Calculated properties

According to r²SCAN, the Cr3Si-type trimolybdenum silicide(110) surface (top layer Si, then Mo and, on the other side, top layer Mo, then Mo and Mo) has a mean surface energy of 2.88 J/m² and a mean tensile surface stress averaged over directions of 2.9 N/m.